Crystal & Space group & Case & Method & Result \\
\hline
MgScCuSn & F-43m & - & SOGGA11 & Hill-averaged shear modulus G_H 22.85 GPa; modulus of elasticity (Hill average) 61.02 GPa; elastic modulus C11 80.82 GPa; elastic modulus C12 52.26 GPa; elastic modulus C44 31.30 GPa; direction-averaged Drude plasma frequency 3.593 eV \\
rutile tin dioxide & P4_2/mnm & 5 GPa & GGA-PBEsol & dilatation ΔV/V -2.474 % \\